First-principles data

At the rev-vdW-DF2 level, an ordered monolayer of the thiol C18H38S (R-SH → RS* + ½ H2, R = octadecyl) on bare Ru(0001) (4.54 molecules per nm², 2 per cell) (remark: this kind of calculation missed its lab check; such changes were mostly too negative) shows a Φ_coated − Φ_uncoated of -1.95 eV.

According to HISS, a vacancy–Ca defect pair (V_O–Ca_Ga) in monoclinic gallium oxide (O site with 3 Ga neighbours at a mean 1.91 Å and Ga site with 6 O neighbours at a mean 2.00 Å, magnetic moment 1 μ_B at q = +2 and 0 μ_B at q = +1, metastable configuration at q = +2) (remark: such values missed their lab check) has a vertical PL energy, conduction band electron captured by the defect at q = +2 of 3.03 eV.

At the B3LYP-D4/C-PCM with no outer waters level, the aqueous species HfCl3(H2O)4⁺ (pentagonal dipyramidal, spin singlet) shows a largest harmonic wavenumber of 3821 1/cm.

According to r2SCAN-D4/SMD//B3LYP-D4, the oxidation by HO2⁻(aq) of the Si-C bond of the Si(OH)2F-CH3 cluster, a model of low-k organosilicate (extra explicit H2O: 3, etchant: 1 mol/L, reaction type: multistep oxidation) (remark: this method missed its lab check; the change with temperature is unreliable) has a log10 k (Eyring, per bond, k in s⁻¹, 80 °C, 1 M etchant) of 2.8.

At the PBEsol on HSE06 geometries level, a F–F defect pair (F_O–F_O) in ordered Hf0.5Zr0.5O2 [Pc] (polar orthorhombic phase, Hf and Zr in alternate (001) planes, charge -1, spin 1/2, on the O site with 1 Hf and 2 Zr at a mean 2.11 Å and the O site with 1 Hf and 2 Zr at a mean 2.11 Å, about C1 symmetry, nucleus: Hf with 7 O at 2.04 to 2.23 Å, 3.5 Å from the atom with the most spin) (remark: this charge is never the stable one) shows a spin density integrated over the atom's Voronoi cell of 0.067 electrons.

According to r²SCAN, Al on Hf's site next to a vacancy of O in monoclinic HfO2 [P21/c] (on the O site with 4 Hf neighbours at a mean 2.20 Å, net spin 1 μB at charge 0 and 0 μB at charge -1, in a metastable form at charge 0) (remark: the host also self-traps holes; such barriers missed their lab check, and real ones can be far lower) has a classical hole capture barrier at charge -1 from the configuration coordinate diagram of 1.70 eV and a non-radiative hole-capture barrier by Marcus theory, starting from charge state -1 of 1.61 eV.

According to r²SCAN, an O atom (bonded to 1 In and 3 Zn; 3.14 Å from the defect) at an O vacancy with one H 2.4 Å away (charge -1; as H on metal; the missing O was bonded to 1 In and 3 Zn; the metals nearest to the vacant site are In at 1.7 Å, Zn at 1.8 Å, Zn at 2.0 Å, Zn at 2.3 Å and In at 3.3 Å) in a-InZnO (In:Zn = 1:3) (remark: not checked against measurements; a learned potential made the glass; it may ionize in a larger cell; metals trap two of the electrons, and in HSE06 such forms are almost never as stable as charge +1; without the cell's charged background, about 0.2 eV higher per unit of positive charge; with the core hole its sign may differ) has an initial-state O 1s core-level shift (CLS) from the mean O binding energy in the defect-free film of 0.35 eV and an O 1s binding energy shift without final-state effects, relative to the same atom in the absence of the defect of -0.08 eV.

According to r²SCAN, an interstitial Ag impurity in hydrogenated silicon carbonitride dielectric (amorphous SiCN:H, [H] = 39 at.%) (defect charge 0, energetically preferred site of each cell, arithmetic mean over cells) (remark: this method missed its lab check; the glass is a bond-switching model) has a nearest-neighbor distance of Ag of 2.31 Å.

According to DD-r2SCAN, a N–C defect pair (N_O–C_Si) in α-quartz silica [P3_221] (lowest-energy configuration for each charge state) (remark: the supercell may bias an open shell's anisotropy; not checked against measurements) has a formation energy sensitivity to equibiaxial tensile strain in the (001) plane for the defect with charge 0, ∂E_form/∂ε of 101 meV/%, a minimum ∂E_form/∂ε over orientations, uniaxial tension along [100] with lateral relaxation, charge state 0 of 9 meV/% and a strain derivative of the defect formation energy for uniaxial stress along [100] (tensile strain positive), charge state 0, maximum over defect orientations of 70 meV/%.

At the RPBE//rev-vdW-DF2 level, the reaction cyclo[CCH2CHCHCCH2CHCH]* + O* → cyclo[CCH2CHCHCCHCHCH]* + OH* on Rh(100) (remark: a lower path, on which other bonds change too, may exist) shows an activation barrier from reactants adsorbed at infinite separation of 1.07 eV.

At the HSE06 on r2SCAN geometries level, an O atom (bonded to 5 In; 3.20 Å from the defect) at an O vacancy (charge +2; the missing O was bonded to 3 In and 2 Zn; nearest metals In at 2.3 Å, Zn at 2.5 Å, In at 2.5 Å, Zn at 2.5 Å and In at 2.6 Å) in a-InGaZnO (In:Ga:Zn = 4:1:1) (remark: such values missed their lab check; a learned potential made the glass; includes a lasting rearrangement of the glass) shows an electric quadrupole coupling constant C_Q of the O-17 nucleus of 2.73 MHz.

According to HSE, a substitutional Hf impurity at the Al site in θ-alumina (charge 0, spin 1/2, on the Al site with 6 O at a mean 1.93 Å, about Cs symmetry, nucleus: O with 3 Al at 1.78 to 1.84 Å, 3.15 Å from the atom with the most spin) has a ¹⁷O hyperfine coupling (Axx + Ayy + Azz)/3 of -98.3 MHz, a uniaxial hyperfine constant b of the oxygen-17 nucleus (A∥ = a + 2b) of -9.19 MHz, a ¹⁷O nuclear quadrupole coupling e²Qq/h of 3.49 MHz, an asymmetry parameter η of 0.21, a spin density integrated over the atom's Voronoi cell of 0.079 electrons and a s-orbital spin population in the atom's PAW sphere of 0.010 electrons.

According to r²SCAN, Re at the W Σ3 (111) symmetric tilt GB with [1-10] tilt axis (bcc) (solute on the most highly compressed W site, 0.70 nm² of boundary per solute atom) (remark: this method missed its lab check) has a segregation energy relative to a substitutional site in bulk W (negative = favorable segregation) of -0.73 eV.

At the rev-vdW-DF2 level, the reaction N2H4* → NH2NH* + H* on Mo(110) precovered with 2.3 acac per nm² (1.75 nm² cell, acac: acetylacetonate) (remark: the layer has a lower arrangement that the search missed) shows a N-H separation at the saddle point for the dissociating bond of 1.30 Å, an absolute value of the transition-state imaginary frequency, frozen slab of 1258 1/cm, a net Bader charge of the adsorbate at the transition state of -0.25 e and a zero-point vibrational energy correction to the forward reaction barrier of -0.19 eV.

According to HSE06 + one-dimensional multiphonon theory, a N–H defect pair (N_i–H_i) in GaN (gallium nitride) (total spin moment of 0 μB in the +2 charge state and 1 μB in the +1 charge state) (remark: the pair isn't bound at some charges; such values missed their lab check badly, and real capture can be far faster) has a hole capture cross section by direct multiphonon emission at room temperature for the defect in charge state +1 of 6e-21 cm², a hole capture cross section by direct multiphonon emission at 150 K for the defect in charge state +1 of 1.7e-23 cm², a hole capture cross section by direct multiphonon emission at 450 K for the defect in charge state +1 of 7.7e-20 cm², a hole trapping coefficient at room temperature via direct multiphonon emission, trap charge state +1 prior to capture of 6.1e-14 cm³/s and a thermal activation energy of σp near 300 K, hole capture by the defect in charge state +1 of 0.19 eV.

According to r²SCAN, Al,Mo-codoped polar orthorhombic Hf0.5Zr0.5O2 (Pca2₁) with 12.5% Al and 6.25% Mo on the cation sites (stress-free, single Hf13Zr13Al4Mo2O64 special quasirandom structure, collective polarization reversal through the Pbcm intermediate with oxygen crossing the cation planes) (remark: the same calculation in r2SCAN+rVV10 missed its lab check; real films switch at far lower fields) has an intrinsic coercive field from the maximum slope of the switching path, forward of 15.9 MV/cm and an intrinsic switching field from the maximum slope of the energy path, backward of 16.8 MV/cm.